First-principles data

When Y₃Sc₂In₂N₇ (space group #166) is calculated with PET-MAD-S 1.6 (machine-learned potential), the heat of formation is -1.45 eV/atom.